DFT results

Crystal	Symmetry	System	Theory	GGA-RPBE atomic volume [Å3/atom]	Energy of formation E_f at the RPBE level [eV per atom]
Y4Ni3Al	Pmm2	compare: elements	RPBE	22.10	-0.413
Th₂TcAl₃	P6₃/mmc, no. 194	compare: mixture	RPBE	21.09	-0.442